Crystal  Symmetry  Case  Theory  Remark  Formation energy from the elements [eV/atom]  experimental value
monoclinic Mo<sub>2</sub>SSe<sub>2</sub>Te  Cm  -  PET-OMat-S+D3(BJ) (machine-learned potential)  -  -0.66  -
cubic Ti<sub>12</sub>Zn<sub>2</sub>AlGa  Fm-3  -  SevenNet-0 (machine-learned potential)  -  -0.26  -
orthorhombic lanthanum triiodide  Cmcm  sheet, 1 layer  r²SCAN+D4  -  -1.99  -
FeCoPt2Ni3  P2/m  -  PBEsol  -  0.01  -
rhombohedral Ag<sub>2</sub>MnSnBr<sub>6</sub>  R-3  -  PBEsol  -  -0.66  -
rhombohedral LaTlSeTe  R3m  -  PBEsol  -  -1.24  -
tetragonal niobium mononitride  I4<sub>1</sub>md  -  MACE-MPA-0+D3(BJ) (machine-learned potential)  -  -1.11  NbN (phase not stated): formation enthalpy = -56.2 kcal/mol (298 K)
tetragonal Ta<sub>3</sub>W<sub>4</sub>Cr  P4/mmm  -  r²SCAN-L  doubtful: it includes the strain energy of another functional's geometry  -0.02  -